We ran PBE on a two-dimensional crystal of InGaSe<sub>3</sub> (remark: doubtful) and found that its electron affinity is 5.77 eV.